## trigonal NpH3 (P-3m1, trigonal)
r²SCAN results
density of electronic states g(E) within roughly 0.4 eV on either side of the Fermi level: 0.361 states/eV per atom
maximum spin magnetic moment on a single atom: 3.533 Bohr magnetons

## orthorhombic Cu2O3 (Cmmm, orthorhombic)
r2SCAN+rVV10 results
density of electronic states g(E) within roughly 0.4 eV on either side of the Fermi level: 0.340 states/eV per atom
spin polarisation near the Fermi level: -15.04 %
maximum spin magnetic moment on a single atom: 0.719 Bohr magnetons

## triclinic Fe2NiP (P1, triclinic), molybdenum substitutional on iron (MoFe) (next to 7 Fe, 3 Ni and 4 P), substitution level 1/16
r²SCAN results
density of electronic states g(E) within roughly 0.4 eV on either side of the Fermi level: 0.609 states/eV per atom
spin polarisation near the Fermi level: -43.99 %
net spin magnetization integrated over the cell: 36.88 Bohr magnetons
maximum spin magnetic moment on a single atom: 2.794 Bohr magnetons

## rhombohedral Y6VO12 (R-3, rhombohedral), neutral interstitial copper atom (Cu_i), 38-atom simulation cell
GGA-PBEsol results
remark: doubtful
density of electronic states g(E) within roughly 0.4 eV on either side of the Fermi level: 0.081 states/eV per atom
net spin magnetization integrated over the cell: 1 Bohr magnetons

## rhombohedral Nb2AuC (R-3m, rhombohedral), neutral niobium-site vacancy (VNb), 28-atom simulation cell
r2SCAN+SOC results
density of electronic states g(E) within roughly 0.4 eV on either side of the Fermi level: 0.474 states/eV per atom

## rhombohedral Ca2RhZn3 (R-3m, rhombohedral), neutral rhodium-site vacancy (VRh), 24-atom simulation cell
r²SCAN results
density of electronic states g(E) within roughly 0.4 eV on either side of the Fermi level: 0.529 states/eV per atom

## AgCl4 (C2/m)
vdW-DF-cx results
density of electronic states g(E) within roughly 0.4 eV on either side of the Fermi level: 0.423 states/eV per atom

## monoclinic Pd3Bi2S2 (C2/m, monoclinic), nickel substitutional on palladium (NiPd) (site 2 of 3), substitution level 1/12
GGA-PBEsol results
density of electronic states g(E) within roughly 0.4 eV on either side of the Fermi level: 0.342 states/eV per atom

## trigonal ZrNb2Si2C5 (P3m1, trigonal)
r2SCAN-L results
density of electronic states g(E) within roughly 0.4 eV on either side of the Fermi level: 0.291 states/eV per atom

## monoclinic In6GaTe4Se3 (Cm, monoclinic), neutral indium-site vacancy (VIn) (site 5 of 6), 42-atom simulation cell
r²SCAN results
density of electronic states g(E) within roughly 0.4 eV on either side of the Fermi level: 0.336 states/eV per atom

## monoclinic AgAu4In (C2, monoclinic)
GGA-PBEsol results
density of electronic states g(E) within roughly 0.4 eV on either side of the Fermi level: 0.307 states/eV per atom
formation energy referenced to the R32 phases of Ag5In and Au5In: -28.38 meV atom⁻¹

## SrPd6Sb4 (P-6m2), K substituting for Sr, 1 in 6
GGA-PBEsol results
density of electronic states g(E) within roughly 0.4 eV on either side of the Fermi level: 0.451 states/eV per atom

## infinite-layer LaNiO2, tin substitutional on nickel (SnNi), substitution level 1/8
HSE06 results
density of electronic states g(E) within roughly 0.4 eV on either side of the Fermi level: 0.057 states/eV per atom
spin polarisation near the Fermi level: -91.12 %
net spin magnetization integrated over the cell: 2 Bohr magnetons
maximum spin magnetic moment on a single atom: 1.318 Bohr magnetons

## rhombohedral Cu2Ti3CrS8 (R-3m, rhombohedral), tellurium substitutional on sulfur (TeS) (next to 1 Cu and 3 Ti), substitution level 1/16
r2SCAN+rVV10 results
remark: not the ground state
density of electronic states g(E) within roughly 0.4 eV on either side of the Fermi level: 0.388 states/eV per atom
maximum spin magnetic moment on a single atom: 2.849 Bohr magnetons

## Y6SbP2S3 (P-1), Cl substituting for S (site 2 of 2), 1 in 9
r²SCAN results
density of electronic states g(E) within roughly 0.4 eV on either side of the Fermi level: 0.325 states/eV per atom

## rhombohedral LaMnAl3 (R-3m, rhombohedral), cobalt substitutional on manganese (CoMn), substitution level 1/7
AM05 results
density of electronic states g(E) within roughly 0.4 eV on either side of the Fermi level: 0.378 states/eV per atom

## tetragonal Ir2RhAl3 (P4/mmm, tetragonal)
OFR2 results
density of electronic states g(E) within roughly 0.4 eV on either side of the Fermi level: 0.299 states/eV per atom

## cubic Ni7Sn (Fm-3m, cubic), neutral nickel-site vacancy (VNi) (next to 12 Ni), 32-atom simulation cell
GGA-PBEsol results
density of electronic states g(E) within roughly 0.4 eV on either side of the Fermi level: 1.315 states/eV per atom
spin polarisation near the Fermi level: -42.56 %
net spin magnetization integrated over the cell: 10.93 Bohr magnetons
maximum spin magnetic moment on a single atom: 0.693 Bohr magnetons

## orthorhombic Cd2Pt2SiGe (Pmc2_1, orthorhombic)
r²SCAN results
density of electronic states g(E) within roughly 0.4 eV on either side of the Fermi level: 0.305 states/eV per atom
formation energy referenced to the Pnma phases of CdPtSi and CdPtGe: -0.814 meV atom⁻¹

## tetragonal Mn3Pt12Ga (P4/mmm, tetragonal)
HSE06 results
density of electronic states g(E) within roughly 0.4 eV on either side of the Fermi level: 0.490 states/eV per atom
spin polarisation near the Fermi level: 10.21 %
maximum spin magnetic moment on a single atom: 4.365 Bohr magnetons

## orthorhombic SiSn (Fmmm, orthorhombic), neutral antisite tin on the silicon sublattice (SnSi), 48-atom simulation cell
r²SCAN results
density of electronic states g(E) within roughly 0.4 eV on either side of the Fermi level: 0.099 states/eV per atom

## hexagonal V3C2Si (P6_3/mmc, hexagonal), neutral carbon-site vacancy (v_C), 48-atom simulation cell
LDA results
density of electronic states g(E) within roughly 0.4 eV on either side of the Fermi level: 0.668 states/eV per atom

## purple plague (AuAl2) (Fm-3m, cubic), copper substitutional on aluminum (CuAl), substitution level 1/32
HISS results
remark: doubtful
density of electronic states g(E) within roughly 0.4 eV on either side of the Fermi level: 0.297 states/eV per atom

## tetragonal Pb2ZnReO6 (I4/m, tetragonal)
MS-PBEl results
density of electronic states g(E) within roughly 0.4 eV on either side of the Fermi level: 0.337 states/eV per atom
spin polarisation near the Fermi level: 60.38 %
maximum spin magnetic moment on a single atom: 0.818 Bohr magnetons